Calculated properties

Within DFT-LDA, the (11-20) surface of InGaAlAs3 (P3m1) (6.1 Å film) is found to have an IP of 5.3 eV.
Within r²SCAN, a sheet of TaTiS2Se2 (C2/m) (2 layers) is found to have a vacuum work function of 5.2 eV.